First-principles data

| Crystal | Space group | Theory | Computed energy gap [eV] |
|---|---|---|---|
| PbSO | P2$_1$2$_1$2 | HSE12 | 0.0 |